DFT results

the study of a defect (r²SCAN, against HSE06's band edges) predicts that Co in an interstitial position in FeSi-type RuSi (P2_13) has a defect's formation energy in mid-gap, under the growth that favours it of 3.26 eV and an interstitial's formation energy in mid-gap, from its element of 3.26 eV.

r²SCAN+rVV10 gives Nb3MoSe8 (P6_3/mmc) a volume of 21.5 Å³/atom.

r²SCAN+rVV10 predicts that cubic SrTaO3 (100) has a work function of 2.57 eV.

r²SCAN predicts that Na2Ba6Nb2O9(PO4)2 (P-3m1) has a depth of the self-trapped electron's level of 1.46 eV, an electron self-trapping energy of 0.43 eV and a depth of the level of an electron self-trapped on Nb of 1.46 eV.

r²SCAN predicts that Hf27C18N9H (P3m1) (NSP calculation) has a volume of 12.1 Å³/atom.

r²SCAN+rVV10 gives Sr3IrO6 (P2_1/c) an energy of formation of -2.34 eV/atom.

HSE06 gives AgAlTeS (I212121) a calculated band gap of 1.93 eV.

r²SCAN predicts that HfZr3 (P6/mmm) has a net moment of 0.00 μB/atom.